DFT results

PBE0-D3(BJ)//ωB97X-D3(BJ) run on the gas-phase dissociation GaMe2(NEtMe) → GaMe2 + NEtMe (remark: not checked against measurements) finished: energy required to break the bond at T = 0 K = 3.23 eV
CCSD(T)//ωB97X-D3(BJ) run on reaction P2H4(g) → 2 PH2(g), parent molecule: diphosphane (remark: not checked against measurements) finished: energy required to break the bond at T = 0 K = 2.36 eV
r2SCAN-D4//ωB97X-D3(BJ) run on gas-phase dissociation AlMe3(OMe2) → AlMe3 + Me2O (remark: not checked against measurements) finished: energy required to break the bond at T = 0 K = 0.84 eV
r2SCAN-D4//ωB97X-D3(BJ) run on O atom loss from gaseous SO2Cl2 to form SOCl2 (remark: not checked against measurements) finished: energy required to break the bond at T = 0 K = 4.09 eV
B2GP-PLYP-D3(BJ)//ωB97X-D3(BJ) run on the gas-phase dissociation AlHCl2 → AlHCl + Cl (remark: not checked against measurements) finished: energy required to break the bond at T = 0 K = 4.99 eV
PBE0-D3(BJ)//ωB97X-D3(BJ) run on gas-phase dissociation GaMe2(Me-amd) → GaMe(Me-amd) + CH3, Me-amd: N,N'-dimethylacetamidinato (remark: not checked against measurements) finished: energy required to break the bond at T = 0 K = 3.21 eV
r2SCAN-D4//ωB97X-D3(BJ) run on H atom loss from gaseous SnH(NH2)3 to form Sn(NH2)3 (remark: not checked against measurements) finished: energy required to break the bond at T = 0 K = 2.74 eV
PBE0-D3(BJ)//ωB97X-D3(BJ) run on gas-phase dissociation AcOMe → CH3C(O)OCH2 + H, parent molecule: methyl acetate (remark: not checked against measurements; a structure keeps a stray imaginary mode) finished: energy required to break the bond at T = 0 K = 4.02 eV
ωB97M-V//ωB97X-D3(BJ) run on CCl3 + CH3 dissociation channel of the isolated CH3CCl3 molecule, parent molecule: 1,1,1-trichloroethane (remark: not checked against measurements) finished: energy required to break the bond at T = 0 K = 3.68 eV
ωB97M-V//ωB97X-D3(BJ) run on H atom loss from gaseous BiH3 to form BiH2 (remark: not checked against measurements) finished: energy required to break the bond at T = 0 K = 2.47 eV
r2SCAN-D4//ωB97X-D3(BJ) run on gas-phase dissociation Ti(iPr)Cl3 → Ti(iPr)Cl2 + Cl (remark: not checked against measurements) finished: energy required to break the bond at T = 0 K = 4.51 eV
r2SCAN-D4//ωB97X-D3(BJ) run on the gas-phase dissociation Ir(SiH3)(CO)2 → Ir(SiH3)(CO) + CO (remark: not checked against measurements) finished: energy required to break the bond at T = 0 K = 2.27 eV
CCSD(T)//ωB97X-D3(BJ) run on Cl atom loss from gaseous Si(CF3)Cl3 to form Si(CF3)Cl2 (remark: not checked against measurements) finished: energy required to break the bond at T = 0 K = 4.75 eV
B2GP-PLYP-D3(BJ)//ωB97X-D3(BJ) run on the gas-phase dissociation GeCl(OH)3 → Ge(OH)3 + Cl (remark: not checked against measurements) finished: energy required to break the bond at T = 0 K = 4.09 eV
CCSD(T)//ωB97X-D3(BJ) run on the gas-phase dissociation ZnH(tBu) → Zn(tBu) + H (remark: not checked against measurements) finished: energy required to break the bond at T = 0 K = 3.21 eV
CCSD(T)//ωB97X-D3(BJ) run on H atom loss from gaseous AlHCl2 to form AlCl2 (remark: not checked against measurements) finished: energy required to break the bond at T = 0 K = 3.59 eV
r2SCAN-D4//ωB97X-D3(BJ) run on the gas-phase dissociation Ga(NH2)3 → Ga(NH2)2 + NH2 (remark: not checked against measurements) finished: energy required to break the bond at T = 0 K = 3.56 eV
r2SCAN-D4//ωB97X-D3(BJ) run on bond scission in a free P(OH) molecule yielding P and OH (remark: not checked against measurements) finished: energy required to break the bond at T = 0 K = 3.77 eV
B2GP-PLYP-D3(BJ)//ωB97X-D3(BJ) run on Cl atom loss from gaseous CHFClI to form CHFI (remark: not checked against measurements) finished: energy required to break the bond at T = 0 K = 3.33 eV
CCSD(T)//ωB97X-D3(BJ) run on Cl atom loss from gaseous TiCl3 to form TiCl2 (remark: not checked against measurements) finished: energy required to break the bond at T = 0 K = 4.56 eV
PBE0-D3(BJ)//ωB97X-D3(BJ) run on O atom loss from gaseous FeOCl2 to form FeCl2 (remark: not checked against measurements) finished: energy required to break the bond at T = 0 K = 2.12 eV
B2GP-PLYP-D3(BJ)//ωB97X-D3(BJ) run on gas-phase dissociation BF3(py) → BF3 + pyridine, py: pyridine (remark: not checked against measurements) finished: energy required to break the bond at T = 0 K = 0.98 eV
B2GP-PLYP-D3(BJ)//ωB97X-D3(BJ) run on Br atom loss from gaseous CrBr4 to form CrBr3 (remark: not checked against measurements; spin-contaminated) finished: energy required to break the bond at T = 0 K = 2.34 eV
B2GP-PLYP-D3(BJ)//ωB97X-D3(BJ) run on gas-phase dissociation Ge(OEt) → Ge + OEt (remark: not checked against measurements; an atom's spin-orbit lowering may be too small; a structure keeps a stray imaginary mode) finished: energy required to break the bond at T = 0 K = 3.75 eV
ωB97M-V//ωB97X-D3(BJ) run on the gas-phase dissociation OsO2Cl2 → OsOCl2 + O (remark: not checked against measurements) finished: energy required to break the bond at T = 0 K = 4.48 eV
ωB97M-V//ωB97X-D3(BJ) run on gas-phase dissociation Me2C=CH2 → CH3CCH2 + CH3, parent molecule: isobutene (remark: not checked against measurements) finished: energy required to break the bond at T = 0 K = 4.23 eV
ωB97M-V//ωB97X-D3(BJ) run on gas-phase dissociation Hf(OMe)3 → Hf(OMe)2 + OCH3 (remark: not checked against measurements) finished: energy required to break the bond at T = 0 K = 4.71 eV
ωB97M-V//ωB97X-D3(BJ) run on gas-phase dissociation VO(OMe) → V(OMe) + O (remark: not checked against measurements; unsure, as CCSD(T) disagrees) finished: energy required to break the bond at T = 0 K = 6.36 eV
ωB97M-V//ωB97X-D3(BJ) run on gas-phase dissociation BH3(NMe3) → BH2(NMe3) + H (remark: not checked against measurements) finished: energy required to break the bond at T = 0 K = 4.39 eV
ωB97M-V//ωB97X-D3(BJ) run on H atom loss from gaseous TiHF3 to form TiF3 (remark: not checked against measurements) finished: energy required to break the bond at T = 0 K = 2.31 eV
r2SCAN-D4//ωB97X-D3(BJ) run on gas-phase dissociation SiH2MeCl → SiH2Me + Cl (remark: not checked against measurements) finished: energy required to break the bond at T = 0 K = 4.69 eV
ωB97M-V//ωB97X-D3(BJ) run on gas-phase dissociation Rh(Me-amd)(CO)2 → Rh(Me-amd)(CO) + CO, Me-amd: N,N'-dimethylacetamidinato (remark: not checked against measurements) finished: energy required to break the bond at T = 0 K = 2.01 eV